At the SevenNet-0+D3(BJ) (machine-learned potential) level, Pb2AlTaO6 in Fm-3m shows an average volume per atom of 12 Å^3/atom.